Calculated properties

Q: What does r2SCAN+rVV10 give for the etch step (*O)Si(CH3)3 + HF(g) + H2O(g) → *OH + H2O(g) + SiF(CH3)3(g) (HF breaking the last Si-O back bond, with H2O as the proton's relay) on α-cristobalite SiO2(101) surface with 4.9 single silanols/nm² (simulation box with 1.63 nm² in-plane area)?
A: The length of the new O-H bond in the product is 0.97 Å.